First-principles data

| Compound | Space group | System | Method | Result |
|---|---|---|---|---|
| CHfNZr (11-20) | P3m1 | 4.8 Å thick film | DFT (PBEsol) | average DOS within approximately ±0.2 eV of the Fermi level 0.592 states/eV per atom |
| AlAs3Ga2 (11-20) | P3m1 | 6.1 Å thick film | DFT (PBE) | electron affinity (EA) 4.8 eV |
| MoO5V | P4/n | 2D sheet, number of layers: 1 | r2SCAN+D3(BJ) | net spin moment 0.1 μ_B/atom |
| Hf2S5Se3Zr2 | - | 2D sheet | GLLB-SC | calculated energy gap 1.6 eV |